Computed values

compound  symmetry  case  functional  remark  result
a shorted capacitor of polar (Pca21) HfO2 (001) between Co-ended CoSi2(001) electrodes  -  8 cation planes thick, fluorite-type CoSi2 strained to fit the film, abrupt single-domain model, polarization counted from cubic fluorite  PBEsol on r2SCAN+rVV10 geometries  the same calculation in HSE06 missed its lab check; the electrode is strained by up to 5.6%  electron barrier (interface that the polarization points away from) 1.70 eV; electron barrier (interface that the polarization points toward) 2.82 eV; hole barrier (interface that the polarization points away from) 2.75 eV; hole barrier (interface that the polarization points toward) 1.64 eV
a-HfO₂/ML-MoS₂  -  O atom (bonded to 2 Hf at 1.89 to 2.07 Å with an angle of 144°; 0.0 Å from the defect's centre; 2.0 Å into the amorphous HfO2 from the interface) at an O dangling bond (backed by one Hf) (charge -1; 2.0 Å into the amorphous HfO2 from the interface) in a stack  r2SCAN ΔSCF on HSE06+D3(BJ) geometries  atoms' shifts narrowly missed their lab check; one small model of the interface  core-level O 1s binding-energy shift (relative to the mean line inside the amorphous HfO2 without the defect) -1.39 eV
InBr₂ + Br⁻ channel of DEA to gaseous InBr₃  -  -  PBE0-D3(BJ)//ωB97X-D3(BJ)  not checked against measurements  thermochemical threshold energy at 0 K -0.16 eV
gaseous FeH2(CO)2  -  name: dicarbonyldihydridoiron  binary-encounter-Bethe (BEB) theory on Hartree-Fock orbitals with an ωB97M-V threshold  not checked against measurements; Hartree-Fock's electronic state may differ from DFT's  peak total electron-impact ionization cross section 9.02 Å²; electron energy at the peak of the ionization cross section 92 eV
bcc Mo(110) / B32 LiAl(110) junction  -  layers bottom-up, 4:1 surface cells, max. strain 0.3%, close-packed directions parallel  r2SCAN + Landauer transport  this method missed its lab check on sharp joins of pure metals; an idealized interface; sensitive to the cell, as the crystal has few channels  specific resistance 14.8 fΩ m²; mean electron reflection probability (incident from the lower Mo) 95.2 %; mean electron reflection probability (incident from the upper LiAl) 70.1 %; Landauer conductance per area 0.05576 ×10¹⁵ S/m²
fragmentation Ta(HCl)(NH)Cl₃(a) → Ta(NH)Cl₃(a) + HCl(a) on (101̄1)-oriented ε-TaN with nitrogen termination  -  -  harmonic transition-state theory on optB88-vdW//rev-vdW-DF2  the same calculation in rev-vdW-DF2 missed its lab check on barriers; a reactant or product has no intact minimum  log10 of the forward rate constant in s⁻¹ (200 °C) 12.5; log10 of the forward rate constant in s⁻¹ (300 °C) 12.6; log10 of the forward rate constant in s⁻¹ (400 °C) 12.7
single hafnium atom adsorbed on a suspended InSe monolayer  -  -  r2SCAN+rVV10  the same atoms are lower as another defect; not checked against measurements  formation energy when neutral (from hcp Hf) 2.00 eV
excess Y atom in non-crystalline Si₃N₄  -  net charge +3, Fermi energy at midgap, cell average over ground-state sites  HSE06 on r2SCAN geometries  not checked against measurements; a learned potential made the glass; the guest binds to a flaw of the glass in some cells; the glass settled further in some cells  solution energy (against a free Y atom) -4.46 eV
calcium monosilicide (CaSi)  Cmcm  Nᵢ defect  PBEsol  not checked against measurements  formation energy relative to that of N's most stable site (extreme Ca-rich limit, where a native defect costs no energy) 0.00 eV; formation energy relative to that of N's most stable site (extreme Si-rich limit, where a native defect costs no energy) 0.00 eV; formation energy relative to that of N's most stable site (chemical potentials midway between their two extremes) 0.00 eV
Ge dangling bond backed by two O and one Ge near the GeO₂/Ge(001) interface (model 2)  -  1.1 Å into the amorphous GeO2 from interface 1, total charge 0, reaction: Ge• + H2 → Ge-H + H  HSE06  one path at one site in one model; the products have a lower arrangement; not checked against measurements  energy of the final state relative to the neutral dangling bond alone and H2 in the gas 1.38 eV
baddeleyite-type hafnium dioxide  -  Rhᵢ defect, M_tot = 0 μ_B at q = +1, M_tot = 1 μ_B at q = 0  DD-r2SCAN  one charge is never the lowest (negative U); such barriers missed their lab check, and real ones can be far lower  Marcus capture barrier (electron capture at charge +1) 0.00 eV
HfO₂ in the polar orthorhombic Pca2_1 structure doped with Si at 3.12% of cation sites and containing uncompensated O vacancies at 1.56% of O sites  -  fully relaxed at zero stress, one Hf₃₁SiO₆₃ special quasirandom structure, uniform switching path that exchanges the polar and spacer layers  r2SCAN+rVV10  not checked against measurements; another path to the same state is lower  switching barrier 91.7 meV per formula unit
gaseous CuC3F5O2 in the saturated vapor over solid Cu4(C3F5O2)4 (C3F5O2 has SMILES O=C([O-])C(F)(F)C(F)(F)F)  -  molecular crystal, SG P1̄, 2 f.u./primitive cell, disordered structure treated as ordered  PBE0-D4//rev-vdW-DF2  the same calculation in rev-vdW-DF2 missed its lab check on differences between like compounds; melting and decomposition are ignored; this method overstates metal-organics' vapor pressures, on average over tenfold; the crystal's bond lengths may be wrong, to judge by measurements; a very soft mode may overstate the entropy and pressure  mole fraction (at the temperature where the vapor pressure is 1 Torr) 1.3e-15
C + Al system (two neutral atoms in free space)  -  energies in the center-of-mass system, classical scattering by the repulsive branch of the lowest state identified  scalar-relativistic ωB97M-V  not checked against measurements  momentum-transfer cross section (at 100 eV) 1.75 Å²; momentum-transfer cross section (at 300 eV) 0.867 Å²; momentum-transfer cross section (at 1000 eV) 0.358 Å²; momentum-transfer cross section (at 3000 eV) 0.126 Å²
elementary step HBr(ads) + O(ads) → OH(ads) + Br(ads) on W(110)  -  -  harmonic transition-state theory on rev-vdW-DF2  this method missed its lab check on barriers; no saddle, as the path falls straight to the products  log10 of the forward rate constant in s⁻¹ (200 °C, per site at unit coverages) 13.0; log10 of the forward rate constant in s⁻¹ (300 °C, per site at unit coverages) 12.8; log10 of the forward rate constant in s⁻¹ (400 °C, per site at unit coverages) 12.6; log10 of the backward rate constant in s⁻¹ (300 °C, per site at unit coverages) 4.0
Co-doped polar orthorhombic Hf₀.₅Zr₀.₅O₂ (Pca2₁) with Co on 3.12% of cation sites and charge-compensating vacancies on 1.56% of O sites  -  fully relaxed at zero stress, one Zr₁₆Hf₁₅CoO₆₃ special quasirandom structure, uniform switching path that exchanges the polar and spacer layers  r²SCAN  not checked against measurements  switching barrier 55.3 meV per formula unit; energy of the reversed state relative to the start, with the dopants left in place 18.6 meV per formula unit; spontaneous polarization (half the charge switched along c) 48.5 μC/cm²
the reaction iPr-amd* → CH3CH(CH3)NCCH3* + CH3CH(CH3)N* on Al-terminated θ-CuAl2(001)  -  iPr-amd: N,N'-diisopropylacetamidinate  RPBE//rev-vdW-DF2  not checked against measurements  reaction energy (each species adsorbed separately) -0.88 eV
AlCl₃ on clean Al(111)  -  molecularly adsorbed at 0.91 per nm²  vdW-DF2  -  shortest bond from adsorbate Al to surface Al 2.62 Å
amorphous In-Ga-Zn oxide (In:Ga:Zn = 5:1:3)  -  O atom (bonded to 2 In and 2 Zn at 1.97 to 2.18 Å), defect-free, quenched sample 2  r2SCAN with semicore states  such values missed their lab check; a learned potential made the glass  quadrupole coupling C_Q of ¹⁷O 2.45 MHz
β-Si3N4  P63/m  S on N's site, on the N site with 3 Si neighbours at a mean 1.73 Å, net spin 0 μB at charge +1 and 1 μB at charge 0  HSE06  one charge is never the lowest (negative U); one vibration describes it poorly; such barriers missed their lab check, and real ones can be far lower  classical capture barrier from the configuration-coordinate curves (hole capture at charge 0) 0.63 eV
gaseous GeH3(SMe)  -  name: (methanethiolato)germane  ωB97X-D3(BJ)  -  Ge-H distance (center to ligand) 1.530 Å; Ge-S distance 2.202 Å; smallest H-Ge-H angle 109 degrees; largest H-Ge-H angle 111 degrees; smallest H-Ge-S angle 107 degrees; largest H-Ge-S angle 110 degrees
standard-density a-SiO₂ network prepared by the bond-switch technique  -  reaction Si-O + H2O → Si-OH + H-O of one molecule with one Si-O bond, lowest value found among bonds of this type  PBE0-D3(BJ) on r2SCAN+rVV10 geometries  the same calculation in r2SCAN+rVV10 missed its lab check on reaction energies; the glass is a bond-switching model  reaction energy (from the free gas and the empty glass, negative if favourable) -0.88 eV
the gas-phase reaction GaCl3(PH3) → GaCl3 + PH3  -  -  ωB97M(2)//PBE0-D3(BJ)  this method missed its lab check  bond dissociation enthalpy at 298 K 65.5 kJ/mol
6-coordinate surface site on α-AlF₃(011̄2)  -  ligand transfer F* + Hhfac → hfac* + HF, which hands hfac to a top Al atom (originally bonded to 6 F), cell area 1.92 nm²  transition-state theory on RPBE//r2SCAN+rVV10  r2SCAN+rVV10 missed its lab check on barriers  log10 of the rate constant of crossing the barrier in s⁻¹ (from the adsorbed state, 150 °C) -9.5; log10 of the rate constant of crossing the barrier in s⁻¹ (from the adsorbed state, 250 °C) -5.2; log10 of the rate constant of crossing the barrier in s⁻¹ (from the adsorbed state, 350 °C) -2.2